r2SCAN run on VIr31 (Pm-3m), NM calculation finished: V/N = 14.2 Å3/atom
r2SCAN run on Y3GaO (Pnma) finished: modulus of elasticity in shear = 35 GPa, elastic modulus (E) = 91 GPa
PBEsol run on TiTa4W3 (Pmmm), (112)-oriented surface finished: workfunction = 4.80 eV
PBEsol run on Zr6FeAl2 (P-62m), (11-20)-oriented surface, NM calculation finished: specific surface energy = 1.79 J m⁻²
r2SCAN+rVV10 run on Cs3TlBi2 (Ibam), (141)-oriented surface finished: specific surface energy = 0.24 J m⁻²
PBEsol run on Zr9O2N4 (P-3c1), (11-20)-oriented surface finished: specific surface energy = 2.46 J m⁻²
HSE06 run on PrCuO2 (R-3m) finished: mass per unit volume = 5.55 g/cm³, decomposition energy ΔEd (compound minus competing phases) = -24 meV atom⁻¹
r2SCAN run on Hf5NiSn3 (P63/mcm), (21-30) surface, no spin finished: workfunction = 4.26 eV